Calculated properties

With DFT (r2SCAN), we obtain for ZnCuRhSc (I-4m2) a ⟨q_Bader⟩(Sc) of 1.55 e, a ⟨q_Bader⟩(Rh) of -1.12 e, a ⟨q_Bader⟩(Cu) of -0.40 e and a ⟨q_Bader⟩(Zn) of -0.03 e.

Calculations on PtEuSr2O6 (P2_1/c) with DFT (r2SCAN) yield a ⟨q_Bader⟩(Sr) of 1.62 e, a ⟨q_Bader⟩(Eu) of 2.02 e, a ⟨q_Bader⟩(Pt) of 1.80 e and a ⟨q_Bader⟩(O) of -1.18 e.

With DFT (r2SCAN), we obtain for Cu3Si2 (R-3m) a ⟨q_Bader⟩(Cu) of -0.04 e and a ⟨q_Bader⟩(Si) of 0.06 e.

Calculations on Cs2AuTaS4 (Fddd) with r2SCAN+rVV10 yield a ⟨q_Bader⟩(Cs) of 0.83 e, a ⟨q_Bader⟩(Au) of 0.04 e, a ⟨q_Bader⟩(Ta) of 2.00 e and a ⟨q_Bader⟩(S) of -0.92 e.

With DFT (r2SCAN), we obtain for ZnAgMg2Ba (I4mm) a ⟨q_Bader⟩(Ba) of 1.19 e, a ⟨q_Bader⟩(Mg) of 1.17 e, a ⟨q_Bader⟩(Ag) of -1.84 e and a ⟨q_Bader⟩(Zn) of -1.69 e.

With DFT (r2SCAN), we obtain for AuPt2Ca8 (Cm) a ⟨q_Bader⟩(Ca) of 1.13 e, a ⟨q_Bader⟩(Pt) of -3.24 e and a ⟨q_Bader⟩(Au) of -2.58 e.

With r2SCAN+rVV10, we obtain for C14H19N2O2 (Cc) a ⟨q_Bader⟩(C) of 0.16 e, a ⟨q_Bader⟩(H) of 0.07 e, a ⟨q_Bader⟩(O) of -0.92 e and a ⟨q_Bader⟩(N) of -0.83 e.

With r2SCAN+rVV10, we obtain for C30H30N2O16Y2 (P-1) a ⟨q_Bader⟩(N) of -1.31 e, a ⟨q_Bader⟩(H) of 0.15 e, a ⟨q_Bader⟩(Y) of 2.34 e, a ⟨q_Bader⟩(C) of 0.46 e and a ⟨q_Bader⟩(O) of -1.28 e.

Calculations on CoMn5V6 (Immm) with DFT (r2SCAN) yield a ⟨q_Bader⟩(V) of 0.69 e, a ⟨q_Bader⟩(Mn) of -0.64 e and a ⟨q_Bader⟩(Co) of -0.94 e.

Calculations on VKP4O12 (C2/m) with r2SCAN+U yield a ⟨q_Bader⟩(K) of 0.91 e, a ⟨q_Bader⟩(V) of 2.08 e, a ⟨q_Bader⟩(P) of 3.88 e and a ⟨q_Bader⟩(O) of -1.54 e.

With DFT (r2SCAN), we obtain for GaAuSr (Imm2) a ⟨q_Bader⟩(Sr) of 1.39 e, a ⟨q_Bader⟩(Au) of -1.19 e and a ⟨q_Bader⟩(Ga) of -0.20 e.

Calculations on Pt6CuZn5 (Immm) with DFT (r2SCAN) yield a ⟨q_Bader⟩(Pt) of -0.63 e, a ⟨q_Bader⟩(Cu) of 0.36 e and a ⟨q_Bader⟩(Zn) of 0.68 e.

With DFT (r2SCAN), we obtain for CuAu2 (I4/mmm) a ⟨q_Bader⟩(Cu) of 0.39 e and a ⟨q_Bader⟩(Au) of -0.19 e.

With DFT (r2SCAN), we obtain for CuCa4P3 (P6_3/mmc) a ⟨q_Bader⟩(Ca) of 1.40 e, a ⟨q_Bader⟩(Cu) of -0.01 e and a ⟨q_Bader⟩(P) of -1.87 e.

With DFT (r2SCAN), we obtain for VHfSi (Pnma) a ⟨q_Bader⟩(Hf) of 1.36 e, a ⟨q_Bader⟩(V) of 0.50 e and a ⟨q_Bader⟩(Si) of -1.86 e.

With DFT (r2SCAN), we obtain for Ag2OF2 (C2/m) a ⟨q_Bader⟩(Ag) of 0.82 e, a ⟨q_Bader⟩(O) of -0.15 e and a ⟨q_Bader⟩(F) of -0.74 e.

Calculations on Ba3Te2S (Immm) with r2SCAN+rVV10 yield a ⟨q_Bader⟩(Ba) of 1.43 e, a ⟨q_Bader⟩(Te) of -1.40 e and a ⟨q_Bader⟩(S) of -1.49 e.

With DFT (r2SCAN), we obtain for Ta3Sr2KO10 (P4/mmm) a ⟨q_Bader⟩(K) of 0.91 e, a ⟨q_Bader⟩(Sr) of 1.64 e, a ⟨q_Bader⟩(Ta) of 2.97 e and a ⟨q_Bader⟩(O) of -1.31 e.

Calculations on MnCoO4 (P-1) with r2SCAN+U yield a ⟨q_Bader⟩(Co) of 1.73 e, a ⟨q_Bader⟩(Mn) of 2.06 e and a ⟨q_Bader⟩(O) of -0.95 e.

With DFT (r2SCAN), we obtain for Zn3Ir2Ca (P6/mmm) a ⟨q_Bader⟩(Ca) of 1.42 e, a ⟨q_Bader⟩(Ir) of -1.10 e and a ⟨q_Bader⟩(Zn) of 0.26 e.

Calculations on C7H16N2O4 (P2_1) with r2SCAN+rVV10 yield a ⟨q_Bader⟩(C) of 0.62 e, a ⟨q_Bader⟩(H) of 0.20 e, a ⟨q_Bader⟩(O) of -1.27 e and a ⟨q_Bader⟩(N) of -1.24 e.

With DFT (r2SCAN), we obtain for RuFeTaZr (P4mm) a ⟨q_Bader⟩(Zr) of 1.38 e, a ⟨q_Bader⟩(Ta) of 1.01 e, a ⟨q_Bader⟩(Fe) of -0.97 e and a ⟨q_Bader⟩(Ru) of -1.43 e.

With DFT (r2SCAN), we obtain for Cu2Ir3Y (P6/mmm) a ⟨q_Bader⟩(Y) of 1.91 e, a ⟨q_Bader⟩(Ir) of -0.68 e and a ⟨q_Bader⟩(Cu) of 0.07 e.

Calculations on InZnSr (P-6m2) with DFT (r2SCAN) yield a ⟨q_Bader⟩(Sr) of 1.35 e, a ⟨q_Bader⟩(Zn) of -0.54 e and a ⟨q_Bader⟩(In) of -0.81 e.